Q: What does hybrid DFT (HSE06) give for a Zn₃SSeTe(100) slab (Imm2, #44) (8.1 Å film)?
A: The calculated direct gap Eg,dir is 2.452 eV.

Task: estimate the EV93 result for the (11-20) surface of Sc2Te3 (R-3) (7.0 Å film).
Answer: calculated direct gap Eg,dir 1.222 eV

Task: estimate the TM result for a two-dimensional crystal of SbS₂ (C2/m, #12) (1 layer).
Answer: calculated direct gap Eg,dir 1.753 eV

Task: estimate the HSEsol result for MoSSe (Pmma, #51).
Answer: calculated direct gap Eg,dir 1.809 eV

Task: estimate the HSE06+D3 result for a two-dimensional crystal of PtTiSe₄ (C2/m, #12) (2 layers).
Answer: calculated direct gap Eg,dir 1.511 eV

Q: What does HISS+SOC give for an Al₂YbSi₂(112̄0) slab (P3̄m1, #164) (4.1 Å film)?
A: The calculated direct gap Eg,dir is 1.182 eV.

Q: What does MS-PBEl give for ordered Cd₀.₂₅Zn₀.₇₅S₀.₇₅Se₀.₂₅ (Cm, #8)?
A: The calculated direct gap Eg,dir is 1.940 eV.

Q: What does hybrid DFT (HSE06) give for a BaCF(010) slab (C2/m, #12) (8.7 Å film)?
A: The calculated direct gap Eg,dir is 4.172 eV.

Q: What does DFT (r2SCAN) give for a LiO₃(100) slab (Imm2, #44) (5.4 Å film)?
A: The calculated direct gap Eg,dir is 1.133 eV.

Task: estimate the hybrid DFT (HSE06) result for MgBaH₄ (Cmcm, #63).
Answer: calculated direct gap Eg,dir 3.596 eV

Q: What does hybrid DFT (HSE06) give for a Pb₂HgBr₄(110) slab (C2/m, #12) (8.4 Å film)?
A: The calculated direct gap Eg,dir is 3.265 eV.

Task: estimate the HISS result for the (010) surface of CsKC2 (Pnma) (11.7 Å film).
Answer: calculated direct gap Eg,dir 3.870 eV